## InCoSb (F-43m, No. 216), neutral In interstitial (In_i), 24-atom supercell, referenced to the pure elements
r²SCAN results
formation energy: 2.80 eV

## Ca2AgIn (Fm-3m, No. 225), neutral Ag-on-In antisite defect (Ag_In), 32-atom supercell, referenced to the pure elements
HSE06 results
remark: doubtful: it includes the strain energy of another functional's geometry
formation energy: 0.34 eV

## Cd2HgS3 (P63mc, No. 186), neutral vacant Cd site (Va_Cd) (site 2 of 2), 36-atom supercell, referenced to the pure elements
PBEsol results
remark: doubtful
formation energy: 3.80 eV

## YSc7N8 (Fm-3m, No. 225), neutral Y-on-Sc antisite defect (Y_Sc) (site 1 of 2), 32-atom supercell, referenced to the pure elements
r²SCAN results
formation energy: 0.85 eV

## In2AlN2As (P3m1, No. 156), neutral vacant N site (Va_N) (next to 4 In), 24-atom supercell, referenced to the pure elements
r²SCAN results
formation energy: 1.56 eV

## Ca4GeSe5 (I4, No. 79), neutral H at an interstitial site (H_i), 30-atom supercell, referenced to the pure elements
r²SCAN results
formation energy: 1.40 eV

## FePtPdNi5 (P4/mmm, No. 123), neutral vacant Pt site (Va_Pt), 32-atom supercell, referenced to the pure elements
SevenNet-l3i5 (machine-learned potential) results
formation energy: 1.03 eV

## YCu3Ga2 (P63/mmc), neutral Cu vacancy (7-fold site), 36-atom cell, from the pure elements
mBEEF results
remark: doubtful: it includes the strain energy of another functional's geometry
formation energy: 0.84 eV

## BaPtZn3 (I4mm, No. 107), neutral vacant Zn site (Va_Zn) (5-fold site), 25-atom supercell, referenced to the pure elements
r2SCAN+SOC results
formation energy: 0.23 eV

## Mo4S7Te (P3m1, No. 156), neutral vacant Mo site (Va_Mo) (site 4 of 4), 36-atom supercell, referenced to the pure elements
r²SCAN results
remark: doubtful: it includes the strain energy of another functional's geometry
formation energy: 3.83 eV

## TeOSe (P21/m), neutral Te vacancy, 24-atom cell, from the pure elements
r2SCAN+D3(BJ)-ATM results
remark: doubtful: the cell's symmetry or starting geometry may have kept it from a lower structure
formation energy: 2.67 eV

## WSi2C3 (P3m1, No. 156), neutral H at an interstitial site (H_i), 24-atom supercell, referenced to the pure elements
LDA results
remark: doubtful: it includes the strain energy of another functional's geometry
formation energy: -0.15 eV

## Ca2Rh3AlSi4 (P-4m2, No. 115), neutral Rh-on-Ca antisite defect (Rh_Ca), 30-atom supercell, referenced to the pure elements
r²SCAN results
formation energy: 1.84 eV

## SnGe12Si (R3m, No. 160), neutral vacant Ge site (Va_Ge) (site 9 of 12), 42-atom supercell, referenced to the pure elements
PET-OMAD-S (machine-learned potential) results
formation energy: 2.33 eV

## CsSnFBr2 (P-1, No. 2), neutral vacant Cs site (Va_Cs), 30-atom supercell, referenced to the pure elements
LDA results
remark: doubtful: it includes the strain energy of another functional's geometry
formation energy: 4.61 eV

## NbW3S3Se5 (Pm), neutral Se vacancy (site 4 of 5), 24-atom cell, from the pure elements
rVV10 results
formation energy: 2.56 eV